First-principles data

compound & space group & case & theory & computed band gap E$_g$ [eV] \\
\hline
Cd$_2$YCP & P4mm, #99 & - & r2SCAN+rVV10 & 0.25 \\
B$_2$CSe & P3m1, #156 & - & HSE06@PBE & 1.42 \\
LaLuTi$_2$O$_6$ & P4/mmm, #123 & - & GGA-PBE & 0.00 \\
Y2CdP2Br2 & R3m & +1.5% biaxial strain in the (0001) plane, other dimensions held & LDA & 0.27 \\
Sb2SSeTe & No. 160 & +0.75% biaxial strain parallel to (0001) & GW (G0W0@PBE) & 0.57 \\
Mg2ZnO3 & I4/mmm & +1.6% uniaxial strain along [100], other dimensions held & LDA (VWN) & 2.34 \\
WMoO$_6$ & - & 2D slab, both in-plane lattice constants changed by +1% & GGA-PBEsol & 0.00 \\
Hf$_3$ZrO$_8$ & Amm2, #38 & - & HSE06@PBE & 6.38 \\